DFT results

With r2SCAN, we obtain for the (110) surface of CaAg3Ga2 (space group Cmmm) a surface energy per unit area of 0.85 J m-2.
Calculations on the (110) surface of zinc-blende CdTe (space group F-43m) with r2SCAN yield an ionization potential (IP) of 5.52 eV. Experimentally, the (110) surface of CdTe (F-43m) has an ionisation energy of 5.78 eV ((110) face, photothreshold).
Calculations on Ba(ClO3)2 (barium chlorate) (space group Fdd2) with r²SCANh yield a high-frequency dielectric constant ε∞ of 2.46, a frequency of the lowest-lying optic mode at the zone centre of 47 1/cm and a wavenumber of the highest vibrational mode at the Brillouin zone center with TO–LO splitting of 1108 1/cm.
With r²SCAN, with independent particles, we obtain for B2 ScPt a film extinction coefficient at 193 nm of 2.70, a refractive index n of the film at 193 nm of 1.60 and a thickness needed to block 193 nm light to OD 3 of 40 nm.
Calculations on Sc2Zr5O13 (space group R3) with r2SCAN yield an εs of 38.9.
Calculations on Sr2La2MgZr3O12(010) (space group P1) with r2SCAN yield a surface energy per unit area of 1.36 J m-2.
Calculations on wurtzite-derived orthorhombic zinc tin nitride (space group Pna21) with AMSET without the carriers' screening of phonons (r²SCAN's bands fitted to HSE06's, with spin-orbit coupling) yield a fraction of hole scattering due to polar phonons in the pure crystal at 600 K of 92 %, a p-type power factor anisotropy at 600 K (AMSET, best-axis peak over worst-axis value at the same doping) of 1.2, a p-type PF_max (AMSET, best axis, 600 K) of 19.5 μW/(cm K²), an electrical conductivity σ computed with AMSET for 10¹⁹ cm⁻³ hole doping at 600 K of 14 S/cm and a hole mobility at p = 10¹⁹ cm⁻³ and 600 K (AMSET) of 8 cm²/Vs.
Calculations on Fe2P2O7 (iron(II) pyrophosphate) (space group P-1) with HSE06, on the structure from r²SCAN+U, of the electrons alone, at long wavelengths yield an optical birefringence of 0.030 and an index of refraction of 1.730.